DFT results

Compound & Case & Functional & Remark & Energy relative to the average of the two neighboring charge states (positive if this form is never stable) [eV] \\
\hline
low-density amorphous structure of InGaZnO$_{4}$ at 4.75 grams per cubic centimetre & O vacancy (charge +1; the missing O was bonded to 1 In, 1 Ga and 2 Zn; nearest metals Ga at 2.0 Å, In at 2.1 Å, Zn at 2.7 Å, Zn at 2.8 Å and In at 3.3 Å) & HSE06 & not checked against measurements; a learned potential made the glass & 0.89 \\